Computed values

## LaLuCu2O4 (P-3m1, no. 164)
HSE06 results
formation energy: -2.5 eV per atom

## V3PtN (Pm-3m, no. 221)
LDA results
formation energy: -1.0 eV per atom

## SnPbGe7Si (Cm, no. 8)
GGA-PBEsol results
formation energy: 0.1 eV per atom

## Ta2Mo (P4/nmm, no. 129)
HSE06 results
formation energy: -0.1 eV per atom